First-principles data

Compound & Symmetry & System & Theory & Mean atomic volume [Å³ per atom] \\
\hline
Pb2SnTiO6 & P4mm, no. 99 & - & PET-OMAD-S (machine-learned potential) & 13 \\
CaSnMoO6 & P312 & - & r²SCAN & 13 \\
ordered CdS0.5Se0.5 & P-4m2, no. 115 & uniaxial [100] strain of -2% & PET-OMat-S (machine-learned potential) & 28 \\
TaNbV3Mn & R3m, no. 160 & biaxially strained by +1% in the (0001) plane & PET-MAD-S 1.6 (machine-learned potential) & 15 \\